Calculated properties

With r2SCAN+U, we obtain for rhombohedral Sr₂NiRhO₆ (space group R-3, #148) a density of 5.98 g/cm³ and an energy above competing phases of -10 meV/atom.
Calculations on hexagonal Li₂BaF₄ (space group P6₃22, #182) with r²SCAN yield a net moment of 0.00 μB per atom.